Relaxed structures from a DFT study of the reaction O-SbCl2* + H2S → O-SbCl(SH)* + HCl (co-reactant's ligand exchange; following O-H* + SbCl3 → O-SbCl2* + HCl; the grafted Sb is bonded to one O of the surface) on α-cristobalite SiO2(101) with 4.9 single silanols per nm²

They can include metastable forms and reference structures, such as a clean host or a free molecule. Learned potentials proposed many of the starting structures, and made any amorphous part.

A slab (ClH16O64SSbSi32), relaxed in r2SCAN+rVV10 with the first 40 atoms held:
115
Lattice="12.8567 0 0 -2.0524 12.6918 0 0 0 25" pbc="T T F"
H 7.08 2.814 6
H 3.353 5.987 6
H -0.375 9.16 6
H 8.755 12.333 6
H 1.73 0.184 6.474
H 10.859 3.357 6.474
H 7.132 6.53 6.474
H 3.405 9.703 6.474
O 5.86 1.102 7.332
O 2.133 4.275 7.332
O 11.262 7.448 7.332
O 7.535 10.621 7.332
Si 6.589 2.542 7.355
Si 2.862 5.715 7.355
Si -0.866 8.888 7.355
Si 8.264 12.061 7.355
Si 2.254 0.294 7.843
O 9.266 0.518 7.774
Si 11.383 3.467 7.843
O 5.539 3.691 7.774
Si 7.656 6.64 7.843
O 1.812 6.864 7.774
Si 3.929 9.813 7.843
O 10.942 10.037 7.774
O 0 2.816 7.898
O 9.129 5.989 7.898
O 5.402 9.162 7.898
O 1.675 12.335 7.898
Si 5.232 0.017 8.345
O 2.383 1.84 8.29
Si 1.505 3.19 8.345
O 11.512 5.013 8.29
Si 10.634 6.363 8.345
O 7.785 8.186 8.29
Si 6.907 9.536 8.345
O 4.058 11.358 8.29
O 7.806 2.577 8.414
O 4.078 5.75 8.414
O 0.351 8.923 8.414
O 9.48 12.096 8.414
Si 10.774 11.236 8.848
Si 9.106 1.718 8.853
O 10.409 2.674 8.865
Si 5.38 4.894 8.853
O 6.682 5.848 8.864
Si 1.651 8.067 8.857
O 2.954 9.02 8.862
O -0.777 12.19 8.867
O 5.257 0.654 9.83
O 1.512 3.801 9.838
O 10.669 7.009 9.821
O 6.941 10.185 9.819
O 10.52 10.649 10.328
O 8.918 1.144 10.352
O 5.201 4.333 10.359
O 1.468 7.512 10.364
O 9.275 5.293 11.224
O 5.507 8.492 11.213
O 1.747 11.681 11.225
Si 4.597 0.397 11.278
O 0.079 2.163 11.335
Si 0.875 3.574 11.298
Si 10.011 6.735 11.262
Si 6.28 9.914 11.258
O 3.597 1.617 11.637
O -0.13 4.79 11.635
O 8.957 7.908 11.604
O 5.249 11.104 11.607
Si 11.055 10.804 11.845
Si 9.404 1.323 11.887
Si 5.703 4.54 11.887
Si 1.949 7.725 11.9
O -0.327 10.172 11.958
O 10.872 0.689 12.11
O 7.178 3.933 12.111
O 3.424 7.113 12.127
O 9.536 2.882 12.289
O 5.799 6.1 12.288
O 2.057 9.286 12.301
Si 1.175 10.641 12.337
O -1.673 12.361 12.263
O 5.755 0.381 12.411
Si 12.419 1.054 12.397
O 2.059 3.603 12.399
Si 8.729 4.277 12.371
O 11.17 6.783 12.389
Si 4.97 7.483 12.371
O 7.446 9.93 12.379
Si 8.746 9.041 12.746
O 8.347 0.544 12.83
Si 3.394 2.764 12.765
O 4.673 3.739 12.841
Si -0.364 5.933 12.762
O 0.909 6.922 12.846
O 10.039 10.012 12.828
Si 5.037 12.22 12.761
O 8.947 4.983 13.825
O 5.183 8.21 13.815
O 1.202 11.365 13.764
O -0.148 1.695 13.872
O 3.182 2.091 14.237
H 9.847 4.942 14.176
O -0.732 5.241 14.191
H 6.078 8.168 14.181
O 8.387 8.33 14.165
H 4.883 10.544 14.248
O 4.779 11.503 14.197
H 8.727 7.441 14.314
H 2.262 1.876 14.442
H -0.232 4.465 14.461
H 0.03 1.075 14.594
Sb 1.935 12.157 15.383
H -0.75 11.387 15.966
S -0.336 12.631 16.266
Cl 2.185 10.041 16.419
